Simulation summary

formula & symmetry & system & method & remark & result \\
\hline
PdIn intermetallic & Pm-3m & Fe substitutional on Pd, 1 in every 16 substituted & PBEsol & doubtful & cell spin magnetic moment 1.731 Bohr magnetons \\
indium chromium gallium fluoride InCrGaF₆ & C2 & neutral F vacancy (site 1 of 3), cell size N_atoms = 27 & r²SCAN & - & cell spin magnetic moment 11 Bohr magnetons; largest local magnetic moment (spin contribution) 3.312 Bohr magnetons \\
CaYAgIn intermetallic & F-43m & Ge substitutional on In, 1 in every 8 substituted & r2SCAN+rVV10 & - & electronic DOS in a window of about ±0.4 eV centered on the Fermi energy 0.451 states/eV per atom \\
ordered CuGa₀.₅Al₀.₅Se₂ & I-42m & Cd substitutional on Al, 1 in every 5 substituted & HSE06 & - & energy of substitution 1.6 eV \\
rubidium cadmium indium chloride RbCdInCl₆ & P312 & neutral H interstitial, cell size N_atoms = 27 & PBEsol & - & cell spin magnetic moment 1 Bohr magnetons; largest local magnetic moment (spin contribution) 0.318 Bohr magnetons \\
MgAu₄CuAl₂ intermetallic & R-3m & - & EAM (force field) & without LO-TO splitting & maximum zone-center phonon frequency (no LO-TO splitting) 280 cm-1 \\
lanthanum selenide LaSe₂ & P2₁/c & (001) slab, 4.2 Å slab & PBEsol & - & E_surf 0.6 J m-2 \\
Ti₄Ag₃ intermetallic & I4/mmm & (110) slab, 4.1 Å slab & r2SCAN+rVV10 & - & E_surf 2.0 J m-2 \\
Sn2GeS2Se4 & C2/m & sheet, 2 layers & SCAN+rVV10 & - & calculated band gap 0.7 eV \\
ordered Cd₀.₅Zn₀.₅Te₀.₂₅S₀.₇₅ & Cm & - & PBEsol & - & atomic volume 24 Å³/atom \\
Fe2TlSnO6 & R3 & Co substituting for Fe (site 2 of 2), 1 in 8 & r2SCAN+rVV10 & doubtful: it includes the strain energy of another functional's geometry & energy of substitution 0.5 eV \\
magnesium iron germanide MgFe₆Ge₄ & - & (0001) slab, around 13 Å in thickness, indices relative to the ordered structure's axes, outermost Ge exchanged for Sn & PBEsol & - & electronic DOS in a window of about ±0.2 eV centered on the Fermi energy 0.839 states/eV per atom; spin polarization ratio near the Fermi energy -52.75 %; largest local magnetic moment (spin contribution) 1.938 Bohr magnetons \\
MnSnPb intermetallic & Ima2 & - & r²SCAN & doubtful: it includes the strain energy of another functional's geometry & formation enthalpy 0.1 eV per atom \\
YbH2O2Cl & P21/m & Hf substituting for Yb, 8.33% Hf & r²SCAN & doubtful & electronic DOS in a window of about ±0.4 eV centered on the Fermi energy 1.916 states/eV per atom \\
copper bismuth selenide Cu₃BiSe₄ & Pmn2₁ & - & SevenNet-l3i5 (machine-learned potential) & without LO-TO splitting & maximum zone-center phonon frequency (no LO-TO splitting) 190 cm-1 \\
CsPo & P6₃/mmc & (11-20) slab, 9.3 Å slab & PBEsol+D3 & doubtful & WF 3.0 eV \\
NaBa3TaO6 & R-3c & Ge substituting for Ta, 1 in 4 & PBEsol & - & cell spin magnetic moment 1 Bohr magnetons; largest local magnetic moment (spin contribution) 0.114 Bohr magnetons \\
Ca₄AgPd₃Zn₂ intermetallic & C2 & - & r²SCAN & - & electronic DOS in a window of about ±0.4 eV centered on the Fermi energy 0.431 states/eV per atom; mixing enthalpy with respect to Immm Ca₂Pd₂Zn and Immm Ca₂Ag₂Zn 3.13 meV atom⁻¹ \\
Ta3NiS6 & P6322 & neutral Ta vacancy (site 1 of 2), 40-atom cell, from the pure elements & PBEsol & - & E_form 4.3 eV \\
ScTeI & - & 2D sheet & MS0 & - & E_vac − E_CBM 4.2 eV \\
In7As2Sb5 & P1 & S substituting for As (site 2 of 2), 1 in 4 & PBEsol & - & calculated HOMO-LUMO gap 0.000 eV \\
rock salt GdP & - & (001) slab, 11.3 Å slab & PET-OMat-S (machine-learned potential) & - & E_surf 0.7 J m-2 \\
potassium iridium sulfide KIrS₂ & R3m & Se substitutional on S (site 1 of 2), 1 in every 14 substituted & HSE06 & doubtful: it includes the strain energy of another functional's geometry & energy of substitution 0.2 eV \\
tin zirconium sulfide SnZrS₃ & Pnma & (010) slab, 5.5 Å slab & PET-MAD-S 1.6 (machine-learned potential) & - & E_surf 0.6 J m-2 \\
Nb₄B₂SnS & P-6m2 & (11-20) slab, 8.2 Å slab & HSE06 & - & electronic DOS in a window of about ±0.2 eV centered on the Fermi energy 0.436 states/eV per atom \\
CsEuS2 & R-3m & (11-20) surface, 4.1 Å film & PBEsol & - & E_vac − E_CBM 4.3 eV \\
Mg6S5Se & C2/m & (010) surface, 16.6 Å film & HSE06 & - & calculated E_g (direct) 2.639 eV \\
La2Zn3Ag5 & C2 & - & PET-OMat-S (machine-learned potential) & - & atomic volume 22 Å³/atom \\
Pb₃Sn₃Se₂Te₄ & Cm & - & HSE06 & - & calculated maximum gap around the Fermi energy 0.566 eV; calculated HOMO-LUMO gap 0.566 eV \\
ordered Ga₀.₇₅Al₀.₂₅As & P3m1 & Te substitutional on As (site 6 of 8), 1 in every 24 substituted & HSE06 & doubtful: it includes the strain energy of another functional's geometry & energy of substitution 1.3 eV \\
Rb2LiTiCl6 & P-3m1 & (10-10) surface, 6.0 Å film & SOGGA & doubtful: it includes the strain energy of another functional's geometry & E_surf 0.1 J m-2 \\
layered perovskite K₂ZnF₄ & - & (001) slab, 13.0 Å slab & PBEsol & - & E_vac − E_CBM 1.1 eV \\